{"formula": "NiFe2Se4", "sg": "C2/m", "case": "biaxial ε_∥ = -1.5%, (001) plane", "xc": "r²SCAN", "remark": "doubtful", "lattice parameter c [Å]": 6.276, "crystal density [g cm⁻³]": 6.647, "average nearest-neighbor distance [Å]": 2.452, "shortest Fe–neighbor distance in the first coordination shell [Å]": 2.427, "first-shell Fe bond distance (max.) [Å]": 3.015}
{"formula": "Sc4In3Te", "sg": "Cmmm", "xc": "r²SCAN", "ΔH_f [eV/atom]": -0.51}